With r²SCAN ΔSCF on r²SCAN+rVV10 geometries, we obtain for a surface Hf atom (bonded to 7 O; 2.6 Å below the adsorbate-free surface's top heavy atom) beside intact adsorbed Zr(NMe2)4 on non-crystalline HfO2 carrying 6.7 OH per nm² of surface (adsorbed at a surface density of 0.84 × 10¹⁴ per cm²) (remark: its lab check passed, but had no case like this; one small patch, and a learned potential made the glass; at best metastable, as a reacted form is lower; a bond of the surface opens; less sure for a transition metal in a compound) a Hf 4f7/2 BE shift from the substrate signal of 0.57 eV, a Hf 4f7/2 XPS shift due to initial-state effects, measured from the substrate's own peak of 0.44 eV and a final-state (screening) contribution to the Hf 4f7/2 binding energy shift from the substrate line of 0.13 eV.